DFT results

* AlN(10-10), with one NH2 on each top Al and one H on each top N, band of the Al-N stretch of NH2 bonded to Al and Hf (one mode per cell) at the reacting site before the step N-H* + N-Hf(NH2)3* → (N)2Hf(NH2)2* + NH3 (earlier: HfCl4 binds at N-H and loses Cl as HCl, then NH3 replaces the grafted group's Cl with NH2, releasing HCl (three times)), 0.9 nm² cell: rev-vdW-DF2 harmonic frequency 659 cm^-1